At the rev-vdW-DF2 level, the band of the C-H stretch of CH3 bonded to N (the highest in wavenumber of 3 such; 3 modes per cell) at the reacting site after the step O-H* + Hf(NMe2)4 → O-Hf(NMe2)3* + HNMe2 on (111) surface of MgO, hydroxylated with 13.1 bridging OH per nm² (cell area 0.9 nm²) (remark: such values missed their lab check in r2SCAN+rVV10; the product may have lower forms) shows a harmonic freq. (intensity-weighted avg.) of 2992 1/cm. According to r2SCAN+rVV10, a shorted capacitor of polar (Pca21) Hf0.5Zr0.5O2 (001) between Ta-ended TaN(111) electrodes (8 cation planes thick, ordered alloy, rock-salt TaN strained to fit the film, abrupt single-domain model, polarization counted from cubic fluorite, with 1 O added for each outermost cation at its top interface, polarized away from the top interface) (remark: not checked against measurements) has an internal electric field along the film normal (positive along the polarization) of 5.2 MV/cm. At the PBEsol on HSE06 geometries level, an In_{Hf}-Si_{Hf} pair in monoclinic HfO2 in P21/c (charge 0, spin 1/2, about C1 symmetry, nucleus: Hf with 7 O at 2.05 to 2.23 Å, 3.1 Å from the atom with the most spin) (remark: a lower, rearranged state exists) shows a Voronoi spin population of the atom of -0.003 electrons. At the harmonic transition-state theory on RPBE//rev-vdW-DF2 level, RhCl3* → RhCl2* + Cl* on a RhAl(110) slab (Al/Rh-terminated) with a preadsorbed Cl coverage of 5.9 nm⁻² (surface cell area 1.01 nm²) (remark: the saddle has no imaginary mode on a rigid slab; any barrier to entering the layer is left out; may be too fast, as any rise to the separated fragments isn't counted) shows a log₁₀ of the reaction probability per gas-surface collision at 300 °C, without blocking by the layer of 0.0. At the LAK with a full core hole on r2SCAN geometries level, an O atom (neighbours Ga at 1.82 Å (which has 4 O), Ga at 1.91 Å (4 O), Ga at 1.92 Å (4 O); 1.72 Å from the defect) at an O vacancy (charge +2; the missing O was bonded to 2 Ga and 1 Zn; nearest metals Ga at 1.8 Å, Zn at 2.3 Å, Ga at 2.4 Å, Ga at 3.1 Å and Ga at 3.1 Å) in amorphous GaZnO_x (Ga/Zn = 2/1) (broadening of 1 eV, energy axis shifted so the ZnO peak matches experiment) (remark: such values missed their lab check; a learned potential made the glass) shows a rising-edge energy at 0.25 Mb in the O K-edge absorption spectrum of 532.76 eV, a normalized first moment of the O K-edge XAS spectrum over 528–548 eV of 538.74 eV, a location of the 1st of 2 maxima in the O K-edge absorption cross-section of 534.1 eV and an O K-edge photoabsorption peak location (no. 2 of 2) of 538.1 eV. According to r2SCAN with semicore states, an O atom (bonded to 3 Ga at 1.88 to 1.97 Å) in amorphous GaZnO_x (Ga/Zn = 1/1) (pristine, quenched model 8) (remark: such values missed their lab check; a learned potential made the glass) has a C_Q(¹⁷O) of 6.37 MHz. At the DFT-HSE06 level, N on O's site next to N on O's site in rutile SnO2 in P42/mnm (charge +2, spin 1, about C1 symmetry, nucleus: Sn with 6 O at 2.04 to 2.07 Å, 4.58 Å from the atom with the most spin) (remark: the isotropic part lacks core polarization) shows a smallest-magnitude principal value of the ¹¹⁹Sn hyperfine tensor of 13.2 MHz, an intermediate-magnitude principal component of the tin-119 hyperfine interaction of 13.7 MHz and a principal ¹¹⁹Sn hyperfine coupling constant of largest magnitude of 14.9 MHz. At the HSE06-D3(BJ)//r2SCAN+rVV10 level, the etch step *InBr + Br2(g) → *InBr-Br + Br (on 1 As), where Br is shared with In (Br2 splitting its Br-Br bond; once the site has reacted with 1 Br2) on unpassivated InAs(110) surface (1.57 nm² surface cell) (remark: not checked against measurements; a barrierless path may exist; a higher saddle may lie on the way; a lower path may exist; other bonds change too; the product isn't quite the equation's; the saddle covers only a later part of the step; the saddle covers only part of the step) shows a barrier height for the reverse reaction of 0.03 eV. At the HSE06 on r2SCAN geometries level, an In atom (bonded to 5 O; to 4 O without the defect; 3.39 Å from the defect) at an O vacancy (charge +2; the missing O was bonded to 1 In and 2 Zn; nearest metals Zn at 1.9 Å, Zn at 2.2 Å, Zn at 2.6 Å, In at 3.0 Å and In at 3.4 Å) in amorphous oxide with a metal composition of In:Ga:Zn = 1:1:4 (remark: such values missed their lab check, which had only other elements; a learned potential made the glass) shows a ¹¹⁵In quadrupolar coupling constant C_Q of 283 MHz. According to HSE06 on r2SCAN geometries, an O atom (bonded to 3 In; 3.69 Å from the defect) at interstitial H (charge +1; as a hydroxyl; nearest metals In at 2.6 Å, In at 2.7 Å, In at 3.1 Å, In at 3.3 Å and In at 3.4 Å) in amorphous In2O3 (remark: such values missed their lab check; a learned potential made the glass; includes a lasting rearrangement of the glass) has a C_Q(¹⁷O) of 5.42 MHz. According to rev-vdW-DF2, an ordered monolayer of the carboxylic acid C9H18O2 (R-COOH → RCOO* + ½ H2, R = octyl) on bare CoSi2(111), ending in a Si-Co-Si trilayer (packing density 3.28 molecules/nm², 2 per supercell) (remark: this kind of calculation missed its lab check) has a monolayer thickness d between the uppermost atoms of the uncoated substrate and of the molecules, neglecting H of 8.4 angstrom. According to harmonic transition-state theory on optB88-vdW//rev-vdW-DF2, the bond scission of adsorbed Al(CH2CHCH2)(C2H5)2 that gives Al(C2H5)2* and CH2CHCH2* on the Al-terminated (100) surface of NiAl (remark: the same calculation in rev-vdW-DF2 missed its lab check on barriers) has a decadic logarithm of the forward rate coefficient in s⁻¹ at 200 °C of 11.2, a decadic logarithm of the forward rate coefficient in s⁻¹ at 300 °C of 11.5, a decadic logarithm of the forward rate coefficient in s⁻¹ at 400 °C of 11.7, a common logarithm of the rate constant of the back reaction in s⁻¹ per site, at 300 °C and unit coverages of 5.5 and a log10 of the reaction probability per gas-surface collision at 300 °C of 0.0.